r²SCAN+rVV10 gives CuTa<sub>2</sub>F<sub>12</sub> (P-1, triclinic) a formation energy from the elements of -3.18 eV/atom.
DFT-r2SCAN gives RhNbO<sub>4</sub> (P2/c, monoclinic) a Rh root mean square displacement (1D RMSD) at 0 K of 0.029 angstrom, a Nb root mean square displacement (1D RMSD) at 0 K of 0.033 angstrom and an O root mean square displacement (1D RMSD) at 0 K of 0.052 angstrom.
DFT-r2SCAN predicts that SrBiF<sub>7</sub> (P2<sub>1</sub>/m, monoclinic) (for T = 300 K) has a phonon frequency below which 50% of the heat is carried for a grain size of 100 nm of 57 cm^-1 and a phonon frequency below which 90% of the heat is carried for a grain size of 100 nm of 290 cm^-1.
r²SCAN + SOC predicts that holes in Ca4Te2SeS (P2/m) has a (S²σ/τ)_max at room temperature of 2.7 ×10¹⁰ W/(m K² s), a (S²σ/τ)_max at T = 600 K of 9.2 ×10¹⁰ W/(m K² s) and a (S²σ/τ)_max at T = 900 K of 18 ×10¹⁰ W/(m K² s).
r²SCAN+rVV10 gives Mn<sub>2</sub>CrSe<sub>6</sub> (C2/m, monoclinic) (for T = 600 K) a third- to second-order force ratio F<sub>3</sub>/F<sub>2</sub> in percent at classical thermal displacements of 28, a four-phonon share of heat-carrying phonon scattering in per cent of 11 and a coherence contribution to lattice thermal conductivity in percent of 2.
r²SCAN+rVV10 predicts that Ba<sub>5</sub>As<sub>4</sub> (Cmce, orthorhombic) (remark: without LO-TO splitting) has a highest optical phonon frequency at Γ of 211 cm^-1.
DFT-r2SCAN gives CuBe<sub>2</sub>GaS<sub>4</sub> (I-42m, tetragonal) a lattice vibrational free energy at 50 K of 56 meV atom⁻¹, a lattice vibrational free energy at 100 K of 54 meV atom⁻¹, a lattice vibrational free energy at 200 K of 44 meV atom⁻¹, a lattice vibrational free energy at 298 K of 26 meV atom⁻¹, a lattice vibrational free energy at 600 K of -69 meV atom⁻¹ and a lattice vibrational free energy at 1000 K of -252 meV atom⁻¹.
r²SCAN+U and HSE06 gives Mn<sub>6</sub>O<sub>7</sub>F<sub>5</sub> (Cm, monoclinic) a maximum squared thickness-shear coupling factor of 0.9 %, a largest thin-film piezoelectric coefficient e<sub>31</sub>,f of 0.18 C m⁻² and a largest piezoelectric energy harvesting (PEH) figure of merit of 0.34 GPa.